When MgBe2P2 in No. 164 is calculated with LDA, the calculated VBM–CBM gap is 0.50 eV.

We ran PBE+D3(BJ) on WReS2Te2 in No. 187 and found that its density of electronic states g(E) within roughly 0.2 eV on either side of the Fermi level is 0.374 states/eV per atom.

We ran rigid-ion Morse (force field) on BaSrTi2O6 in No. 123 and found that its elastic constant C44 is 126.5 GPa, its Poisson's ratio (Voigt–Reuss–Hill average) is 0.268, its polycrystalline longitudinal sound velocity is 7.175 km/s, its vt (polycrystal) is 4.038 km/s and its θD from the mean sound velocity is 577.1 K.

When Y2Pd2Pb in P4/mbm (+1% uniaxial strain along [001], other dimensions held) is calculated with PBEsol, the applied uniaxial stress (σ > 0 for tension) is 1.230 GPa.